Simulation summary

We ran PBEsol+D3(BJ) on Janus SnSSe (ε_biax = +2.4% in the (0001) plane) and found that its strain energy E_s is 9.497 meV per atom and its average in-plane stress (tensile positive) is 2.746 GPa. When tetragonal AgAu₂N in P4/mmm (ε_biax = +1% in the (001) plane) is calculated with PET-OMat-S (machine-learned potential), the strain energy E_s is 2.732 meV per atom and the average in-plane stress (tensile positive) is 2.123 GPa.